NaHfTi2N4 (R3m); r2SCAN; shear modulus 111 GPa; Young's modulus 275 GPa
PdGaF7 (P21/c); r²SCAN+rVV10; density 4.91 g/cm³; energy above competing phases 26 meV/atom; cohesive energy 3.58 eV/atom
CuNbWO6 (P-421m); HSE06; computed band gap 1.68 eV
SrCaAlTaO6 (I-4); RPA on RPBE's orbitals, for r²SCAN's lowest face; surface energy by the RPA 1.46 J/m²
distrontium iridium tetroxide (Sr2IrO4) (Cmce); SCAN; magnetic moment 0.00 μB/atom [experiment: Sr2IrO4 (I41/acd): saturation moment per atom 0.02 μB (weak ferromagnetic moment from spin canting, approximate)]
NaW3Si6 (P4/mmm); r²SCAN+rVV10; density 8.14 g/cm³; energy above competing phases 68 meV/atom; cohesive energy 5.76 eV/atom; states at Fermi level 0.32 per eV per atom
LiCu5Mg3Zn4Al4Se16 (P1); r2SCAN; volume 22.2 Å³/atom
Rb6W2O9 (I4/m); r2SCAN; magnetic moment 0.00 μB/atom